Simulation summary

Calculations on a (112)-oriented surface of Cu3AsTe4 in I-42m with r2SCAN+rVV10 yield a surface formation energy of 0.5 J/m^2.